Simulation summary

formula & space group & case & method & result \\
\hline
CaBi(AsO4)Cl2 & #2 & - & r2SCAN+rVV10 & average voltage vs. Li down to 1.5 V 2.37 V; lithium storage capacity with a lower cutoff voltage of 1.5 V 248 mAh/g; relative volume change upon reaction with lithium down to 1.5 V 15 %; proportion of total capacity available from complete Bi reduction 71 % \\
Zn2SeS & #29 & - & r2SCAN+rVV10 & volume per atom 20.8 Å³/atom \\
NaSc5Ti2VN9 & #156 & - & r²SCAN & lowest zone-center optical phonon frequency 65 1/cm; frequency of the highest optical mode at q = 0 neglecting LO–TO splitting 693 1/cm \\
Rh3B7O13Br & #219 & - & r²SCAN & largest atomic magnetic moment 0.58 μ_B; saturation magnetisation μ_0M_s 0.00 T; ferromagnetic stabilization energy relative to the lowest competing magnetic order -194 meV per magnetic atom \\
Mn2Fe5 & P-1 & (001) surface & r²SCAN & surface energy γ 2.22 J/m² \\
NaLiCuOF2 & #139 & - & r²SCAN & mass per unit volume 3.79 g/cm3; formation energy with respect to competing phases 189 meV atom⁻¹; cohesive energy 3.97 eV atom⁻¹ \\
AuRhGe2S6 & #6 & - & r2SCAN+rVV10 & calculated electronic band gap 0.79 eV \\
K2CoO3 & #11 & - & r²SCAN & shear modulus G 17 GPa; Young's modulus E 45 GPa \\